DFT results

formula & symmetry & system & method & remark & result \\
\hline
hexagonal yttrium disilicide & - & - & HSE12s & - & near-Fermi-level density of states (DOS, window half-width ≈ 0.4 eV) 0.465 states/eV per atom \\
Cd4CoCu3 & P4/mmm & - & r2SCAN-L & doubtful: it includes the strain energy of another functional's geometry & heat of formation 0.15 eV atom⁻¹ \\
Ta3FeNi & Cmme & 2 + 2 superlattice & EAM (force field) & - & cell volume per atom 15.0 A^3/atom \\
B2AsP & P-4m2 & 3 + 3 superlattice & mBJ & - & CBM effective mass 0.36 m_0 \\
Rh6FeIr & P-6m2 & 1 + 1 superlattice & MACE-MPA-0 (machine-learned potential) & - & elastic-constant Debye temperature T_D 426.3 K \\
Ca2CdZnSe2S2 & Pmm2 & 1 + 1 superlattice & SOGGA & - & directional harmonic mean hole mass ⟨1/m_h*⟩⁻¹ 1.712 m_0 \\
Ba3Ca3S5 & Cm & 1 + 1 superlattice & PBEsol & - & cell volume per atom 29.1 A^3/atom \\
Nb3V3Ru2 & Amm2 & 1 + 1 superlattice & LDA (VWN) & - & near-Fermi-level density of states (DOS, window half-width ≈ 0.4 eV) 0.756 states/eV per atom \\
ScAgCuIn & F-43m & - & LDA & - & cell volume per atom 16.6 A^3/atom \\
Co4Mn2GaSi & P4/mmm & 1 + 1 superlattice & LDA & doubtful: it includes the strain energy of another functional's geometry & heat of formation -0.31 eV atom⁻¹ \\
B27 titanium monosilicide & - & - & PBEsol+DMFT & - & highest long-lived on-site d-electron moment in the paramagnetic (PM) phase 0.000 μB; highest instantaneous on-site magnetic moment of the d electrons 1.638 μB; quasiparticle mass enhancement 1.137 \\
InGaP2 & P3m1 & 1 + 1 superlattice & PBEsol & - & compression modulus 73 GPa \\
LaCePt8 & P4/mmm & 1 + 1 superlattice & r2SCAN & doubtful & RI at 589 nm 3.583 \\
IrSnPb & P4/mmm & 2 + 2 superlattice & PBEsol & - & cell volume per atom 22.6 A^3/atom \\
Lu6InPbC2 & P4/mmm & 2 + 2 superlattice & r2SCAN & - & cell volume per atom 21.6 A^3/atom \\
tetragonal barium peroxide & - & - & AM05 & - & directional harmonic mean hole mass ⟨1/m_h*⟩⁻¹ 2.939 m_0 \\
PdPtTe2 & P-6m2 & 4 + 4 superlattice & PBEsol & - & heat of formation -0.30 eV atom⁻¹ \\
Ta2NbW3 & R-3m & - & PBEsol & - & elastic modulus C33 368.9 GPa; elastic modulus C44 83.18 GPa; highest Γ-point phonon frequency of the simulation cell 349.5 1/cm; polycrystalline Poisson's ratio ν (Hill average) 0.336; longitudinal sound speed in the polycrystalline material 4.823 km s⁻¹; transverse sound velocity v_t of the polycrystalline aggregate 2.397 km s⁻¹ \\
ZrNbVMn & Pmma & 2 + 2 superlattice & PBEsol & - & heat of formation 0.02 eV atom⁻¹ \\
KInSb & C2/m & - & HSE06 & - & CBM effective mass 0.15 m_0 \\
Mg2SnSiN4 & Pm & 2 + 2 superlattice & r2SCAN & - & cell volume per atom 12.3 A^3/atom \\
La2ScGaC & P4/mmm & - & PBEsol & - & near-Fermi-level density of states (DOS, window half-width ≈ 0.4 eV) 0.699 states/eV per atom \\
Hf6FeSe2 & P-62m & - & r2SCAN+rVV10 & - & cell volume per atom 18.4 A^3/atom \\
Cu3Ag3Al2 & P21/m & 2 + 2 superlattice & HSE06 & - & heat of formation -0.07 eV atom⁻¹ \\